Within HSE06 + SOC, CB electrons in C10H14B2CdCl4N2O4 (space group P-1, triclinic) is found to have a maximum PF/τ at 300 K of 3.2 ×10¹⁰ W/(m K² s), a maximum PF/τ at 600 K of 3.9 ×10¹⁰ W/(m K² s) and a maximum PF/τ at 900 K of 3.4 ×10¹⁰ W/(m K² s).

Within r2SCAN + SOC, electrons in CsAgBr2 (space group Cmcm) is found to have a maximum PF/τ at 300 K of 2.4 ×10¹⁰ W/(m K² s), a maximum PF/τ at 600 K of 6.4 ×10¹⁰ W/(m K² s) and a maximum PF/τ at 900 K of 11 ×10¹⁰ W/(m K² s).

Within HSE06 + SOC, electrons in Sr2MgCrN4 (space group Pmmn) is found to have a maximum PF/τ at 300 K of 8.2 ×10¹⁰ W/(m K² s), a maximum PF/τ at 600 K of 17 ×10¹⁰ W/(m K² s) and a maximum PF/τ at 900 K of 26 ×10¹⁰ W/(m K² s).

Mobile holes (h⁺) in orthorhombic PdSe2 was studied in r2SCAN + SOC (remark: The undoped crystal's own electrons and holes change the coefficient by 10 μV/K or more up to 10²⁰ per cm³ at 300 K, up to 10²⁰ at 600 K and up to 10²⁰ at 900 K, and the second set's often at heavier doping and lower temperature too. Those values, of which some even have their sign reversed, hang on the overlap, and on giving electrons and holes the same relaxation time. r2SCAN can close a real gap. HSE06 gives these bands a gap of 0.57 eV), where its maximum PF/τ at 300 K equals 5.7 ×10¹⁰ W/(m K² s), its maximum PF/τ at 600 K equals 13 ×10¹⁰ W/(m K² s) and its maximum PF/τ at 900 K equals 20 ×10¹⁰ W/(m K² s).